Calculated properties

Q: What does r2SCAN on HSE06 geometries give for Y on Al's site next to a vacancy of Al in wurtzite AlN [P63mc] (charge -1, spin 1, about Cs symmetry, nucleus: Al with 4 N at 1.86 to 1.90 Å, 1.86 Å from the atom with the most spin, mean of 2 alike) (remark: the sign means little, as η is near 1)?
A: The quadrupole coupling constant C_Q(²⁷Al) is -3.25 MHz.

Task: estimate the DD-r2SCAN result for a substitutional C impurity at the O site next to an interstitial Cu atom (C_O–Cu_i) in α-quartz O2Si [P3_221] (total spin moment of 1 μB in the -2 charge state and 0 μB in the -3 charge state, with a metastable structure in the -3 charge state) (remark: one charge is never the lowest (negative U); an unsure charge correction).
Answer: (2-/3-) charge transition level above the VBM 9.12 eV and (2-/3-) charge transition level below the CBM 1.46 eV

Task: estimate the r2SCAN molecular dynamics result for the recoil ejection of HfF from the surface of rearranged form of amorphous HfO2 with F, then modified (O replaced by 2 F: 0.8 per nm²) (16.41 eV recoil of HfF as a whole along the outward surface normal, 2 Hf-O and 5 Hf-F bonds to the surface, Hf 1.77 Å below the highest atom, 1.19 nm² cell, 0 K, single trajectory, departing fragment = kicked atoms plus any ligands still attached, minus any atoms that broke away) (remark: may be off, as the trajectory didn't conserve energy well; a learned potential made the glass).
Answer: decelerating force on the departing fragment at 14.38 fs 5.11 eV/Å, decelerating force on the departing fragment at 26.65 fs 6.67 eV/Å, decelerating force on the departing fragment at 42.41 fs 6.45 eV/Å, decelerating force on the departing fragment at 62.38 fs 3.72 eV/Å, decelerating force on the departing fragment at 84.28 fs 2.86 eV/Å and decelerating force on the departing fragment at 110.31 fs 1.19 eV/Å

Task: estimate the LAK on r2SCAN geometries result for an O atom (bonded to 1 In, 2 Ga and 1 Zn; 2.94 Å from the defect) at interstitial H (charge +1; as a hydroxyl; nearest metals In at 2.6 Å, Ga at 2.6 Å, In at 2.7 Å, In at 3.1 Å and In at 3.2 Å) in amorphous In-Ga-Zn oxide (In:Ga:Zn = 2:1:3) (remark: such values missed their lab check; a learned potential made the glass; includes a lasting rearrangement of the glass).
Answer: ¹⁷O quadrupolar coupling constant C_Q 3.11 MHz

Task: estimate the r2SCAN+rVV10 result for the band of the bend of GeH bonded to two Si (the lower in wavenumber of 2 such; one mode per cell) at the reacting site after the step H* + H* → H2(g) (with both atoms from the first of two neighbouring top atoms that aren't dimerised (SiH-H and GeH-H); each site atom also has an outer H) on (2×1) phase of H-covered Si(001) (2.4 nm² supercell) (remark: not checked against measurements; the product may have lower forms).
Answer: IR band intensity per simulation cell (electric field along the surface normal) 0.1 km/mol

Task: estimate the r2SCAN+rVV10//rev-vdW-DF2 result for N(ads) on Mo(110) with an existing (CH3)3CN coverage of 2.9 nm⁻² (1.75 nm² surface supercell) (remark: the same calculation in rev-vdW-DF2 missed its lab check on clean surfaces).
Answer: formation energy relative to NH3(g) and H2(g) -1.05 eV

Task: estimate the r2SCAN+rVV10 result for a Si atom (bonded to 4 Br, and to O and Ir of the surface) of intact adsorbed SiBr4 on Ir(111) slab with a p(2×2) array of O adatoms in threefold fcc positions (¼ monolayer) (adsorbate coverage of 0.98 per nm²) (remark: at best metastable, as a reacted form is lower).
Answer: Si-Br bond length (min) 2.24 Å, longest Si–Br bond length 2.52 Å, adsorbate–surface Si–O bond length 1.71 Å, adsorbate–surface Si–Ir bond length 2.45 Å and height relative to the topmost heavy atom of the surface before adsorption 1.2 Å

Q: What does r2SCAN-D4/SMD//B3LYP-D4 with no outer waters give for the aqueous conversion of [Au(C2H7NO)2(H2O)]³⁺ (square planar, singlet, ligand bound by 1 alcohol OH and 2 amine N, protonated at alcohol O and coordinated alcohol O) to [Au(C2H7NO)2(H2O)2]³⁺ (square planar, singlet, ligand bound by 2 amine N, protonated at alcohol O ×2) (balanced by liquid water; ligand, in any protonation state: ethanolamine) (remark: not checked against measurements)?
A: The ΔG° at 25 °C is -0.9 kJ mol⁻¹.